First-principles data

DFT-r2SCAN run on Th2Cu3Ag in P6/mmm, #191, neutral Cu vacancy (V_Cu), Cu-rich chemical potentials finished: defect formation enthalpy ΔHf = 1.19 eV
DFT-r2SCAN run on CaSnO3 in R-3, #148, neutral O vacancy (V_O), O-rich chemical potentials finished: defect formation enthalpy ΔHf = 4.76 eV
DFT-r2SCAN run on Ti11Mo10Al59 in P2/m, neutral Mo vacancy, Mo-rich finished: defect formation enthalpy ΔHf = 0.15 eV
DFT-r2SCAN run on NiMn3Mo2N6 in R3m, #160, neutral N vacancy (V_N), N-rich chemical potentials finished: defect formation enthalpy ΔHf = 0.51 eV
DFT-r2SCAN run on marcasite-type NiSb2, neutral Ni vacancy (V_Ni), Ni-rich chemical potentials finished: defect formation enthalpy ΔHf = 1.78 eV
DFT-r2SCAN run on VAlB3 in P-3m1, #164, neutral Al vacancy (Vac_Al), Al-rich chemical potentials finished: defect formation enthalpy ΔHf = 1.19 eV
DFT-r2SCAN run on Ca2Rh2Zn in Immm, #71, neutral Ca vacancy (V_Ca), Ca-rich chemical potentials finished: defect formation enthalpy ΔHf = 3.18 eV
DFT-r2SCAN run on VSbO5 in Pnna, neutral O vacancy, O-rich finished: defect formation enthalpy ΔHf = 2.56 eV
r²SCAN+U run on Al2VO4 in Pnma, #62, neutral vanadium vacancy (Vac_V), V-rich chemical potentials finished: defect formation enthalpy ΔHf = 2.41 eV
DFT-r2SCAN run on Ag8Ru8O27 in R3m, neutral O vacancy, O-rich finished: defect formation enthalpy ΔHf = 0.11 eV
DFT-r2SCAN run on YInN2 in P3m1, #156, neutral In vacancy (V_In), In-rich chemical potentials finished: defect formation enthalpy ΔHf = 3.92 eV
r²SCAN+rVV10 run on Sr4LaSbTe2Se2 in R3m, neutral Se vacancy, Se-rich finished: defect formation enthalpy ΔHf = 5.21 eV
DFT-r2SCAN run on La2AlRuO6 in P21/c, #14, neutral O vacancy (V_O), O-rich chemical potentials finished: defect formation enthalpy ΔHf = 3.96 eV
DFT-r2SCAN run on Ca6Cd2As2S5 in Cmmm, neutral S vacancy, S-rich finished: defect formation enthalpy ΔHf = 5.13 eV
DFT-r2SCAN run on TiV2C2 in Immm, neutral C vacancy, C-rich finished: defect formation enthalpy ΔHf = 2.60 eV
DFT-r2SCAN run on LiMgAlS3 in Cc, #9, neutral Mg vacancy (V_Mg), Mg-rich chemical potentials finished: defect formation enthalpy ΔHf = 6.33 eV
r²SCAN+U run on CaCdMn11Al7Si11O44(AsO4) in P1, #1, neutral O vacancy (V_O), O-rich chemical potentials finished: defect formation enthalpy ΔHf = 2.09 eV
DFT-r2SCAN run on Li3BN2 in P42/mnm, neutral B vacancy, B-rich finished: defect formation enthalpy ΔHf = 5.41 eV
DFT-r2SCAN run on GeSi6N4 in P21, #4, neutral N vacancy (V_N), N-rich chemical potentials finished: defect formation enthalpy ΔHf = 4.86 eV
DFT-r2SCAN run on PbBe3O4 in P-62c, neutral O vacancy, O-rich finished: defect formation enthalpy ΔHf = 5.77 eV
DFT-r2SCAN run on TiSn4Ge3O12 in R-3, #148, neutral Ti vacancy (V_Ti), Ti-rich chemical potentials finished: defect formation enthalpy ΔHf = 11.13 eV
DFT-r2SCAN run on Fe7Al2Si4 in P6/mmm, #191, neutral Fe vacancy (V_Fe), Fe-rich chemical potentials finished: defect formation enthalpy ΔHf = 0.19 eV
DFT-HSE06 run on Ruddlesden–Popper BaLa2In2O7, neutral O vacancy (V_O), O-rich chemical potentials finished: defect formation enthalpy ΔHf = 3.96 eV
DFT-r2SCAN run on CeHf6O9N3 in P1, #1, neutral N vacancy (V_N), N-rich chemical potentials finished: defect formation enthalpy ΔHf = 4.26 eV
DFT-r2SCAN run on NaCu2Ta4O12 in Pmmn, #59, neutral O vacancy (V_O), O-rich chemical potentials finished: defect formation enthalpy ΔHf = 3.96 eV
r²SCAN+rVV10 run on Al4SbAs3 in P63mc, neutral Al vacancy, Al-rich finished: defect formation enthalpy ΔHf = 3.91 eV
DFT-PBEsol run on AgPbRu2O7 in Imma, #74, neutral O vacancy (V_O), O-rich chemical potentials finished: defect formation enthalpy ΔHf = 1.21 eV
DFT-r2SCAN run on CoPt7 in Fm-3m, #225, neutral Co vacancy (V_Co), Co-rich chemical potentials finished: defect formation enthalpy ΔHf = 0.82 eV
DFT-r2SCAN run on MnRhAl2 in I4/mmm, #139, neutral Mn vacancy (V_Mn), Mn-rich chemical potentials finished: defect formation enthalpy ΔHf = 0.12 eV
DFT-r2SCAN run on CuNbS3 in Pnma, neutral Cu vacancy, Cu-rich finished: defect formation enthalpy ΔHf = 1.68 eV
r²SCAN+rVV10 run on Cs4ZnSe3 in P21/m, #11, neutral Zn vacancy (V_Zn), Zn-rich chemical potentials finished: defect formation enthalpy ΔHf = 2.30 eV
DFT-r2SCAN run on Hf8C3N4 in C2/m, #12, neutral N vacancy (V_N), N-rich chemical potentials finished: defect formation enthalpy ΔHf = 3.53 eV